Computed values

DFT-r2SCAN run on cadmium orthosilicate (Pnma, no. 62) finished: density = 5.75 g/cm³, energy above competing phases = -10 meV/atom, cohesive energy = 4.67 eV/atom
r2SCAN+D4 run on GeSi4As (I41/a, no. 88) finished: formation energy = 0.0 eV per atom
the study of doping limits (r2SCAN+rVV10, against HSE06's band edges) run on GeS2 (P42/nmc) finished: p-type doping limit above the valence-band top = -0.78 eV, n-type doping limit below the conduction-band bottom = -0.33 eV, higher doping limit = -0.33 eV
DFT-r2SCAN run on Ta2Te3O14 (P21/c, no. 14) finished: formation energy = -1.7 eV per atom
DFT-r2SCAN run on CuAgLu2O4 (P-6m2, no. 187) finished: density = 8.01 g/cm³, energy above competing phases = 82 meV/atom, cohesive energy = 5.83 eV/atom
DFT-r2SCAN run on CdSc2Se4 (Fd-3m) finished: calculated least direct gap = 0.89 eV
DFT-r2SCAN run on Ni2ErB2 (C2/c, no. 15) finished: volume = 12 Å³ per atom
DFT-r2SCAN run on Pb3LiSiSe4Br3 (P63, no. 173), (21-31) slab finished: surface energy = 0.2 J/m²